Simulation summary

We ran HSE06 hybrid DFT on lead nickel plutonium oxide (PbNiPuO$_6$) (No. 163) and found that its calculated band gap is 1.05 eV.